Simulation summary

- CdSO4 (space group Cmcm): HSE06 total magnetic moment per atom 0.00 Bohr magnetons per atom